Calculations on the reaction BH2* + H* → BH* + H2(g) (elimination from an adsorbed fragment; the group's H leaves with the other site's H) at two neighbouring atoms of a step's edge (Si-BH2 and Si-H) on otherwise H-covered Si(001)-(2×1) with SB steps (nonrebonded) (4.73 nm² cell) with HSE06-D3(BJ)//r2SCAN+rVV10 (remark: not checked against measurements; a spin crossing wasn't calculated; other bonds change too; the path's product lies well above the lowest) yield a reverse barrier (from the adsorbed products) of 0.22 eV. Calculations on the removal of one surface atom as TiI4(g) on rearranged form of bare C54-TiSi2(001), after adsorbing 11.5 I per nm² (1.57 nm² cell) with r2SCAN+rVV10 (remark: not checked against measurements; a rebuilt layer, which a real surface needn't reach; an upper bound) yield a removal energy (at the easiest site found, with any ligands taken from the surface) of 0.39 eV.